Computed values

| Formula | Symmetry | System | Theory | Remark | Result |
|---|---|---|---|---|---|
| SbTaC2 | R3m, no. 160 | - | HSE03 | - | theoretical bandgap 1.01 eV |
| Sn3GeO8 | C2/m, no. 12 | +1.5% (010) biaxial strain | rigid-ion Morse (force field) | - | volume per atom 11.5 A^3/atom |
| CrCo3Tl2Se4 | P-4m2 | +2.4% shear strain between [110] and [001] | rev-vdW-DF2 | doubtful | DOS near E_F (about ±0.2 eV) 0.517 states/eV per atom; spin polarisation near the Fermi level 40.46 %; highest spin magnetic moment among all atomic sites 2.591 μB; energy difference ΔE with respect to the unstrained lattice 0.606 meV/atom; shear stress component 0.400 GPa |
| SnSiO4 | P-421m | on the lattice of SnGeO4 | PBE0@PBE | - | theoretical bandgap 3.76 eV |
| TiCo | R-3m | - | MEAM (force field) | doubtful: it relaxed to a cell whose proportions differ from the given one's by over 8% | energy per atom referenced to the P-6m2 structure 39.11 meV/atom |
| Mo2SeTe3 | P3m1, no. 156 | - | HSE03 | - | theoretical minimum direct energy gap 0.611 eV |
| Li2TaNbO6 | C2, no. 5 | uniaxial strain ∥ [001]: +1% | rSCAN | - | average electron effective mass 2.06 m_e |
| KCuH2O2 | C2, no. 5 | 2.5 GPa | DFT-PBEsol | doubtful | hole conductivity effective mass (directional harmonic mean) 4.578 m_e |
| SnSe | - | 2D form, -1% equibiaxial in-plane strain | DFT-PBEsol | - | VBM depth below vacuum 4.09 eV |
| wurtzite SiGe | P63mc | -3.6% uniaxial strain along [0001] | GFN1-xTB (tight binding) | - | energy difference ΔE with respect to the unstrained lattice 13.28 meV/atom; uniaxial stress σ (positive in tension) -5.131 GPa |
| SrMn2BiO6 | I4mm, no. 107 | ↑↓↑↓ spin stacking of (101) planes | DFT-r2SCAN | - | net spin moment 0.10 Bohr magnetons per atom |
| AuGaSSe | - | 2D form | DFT-PBEsol | - | DOS near E_F (about ±0.2 eV) 0.581 states/eV per atom; mean 2D Young's modulus 24.61 N/m |